Simulation summary

According to DFT-r2SCAN, Sr5ZnSn2N2 (P4/mmm) has a modulus of rigidity (G) of 34 GPa and a Young's modulus E of 83 GPa.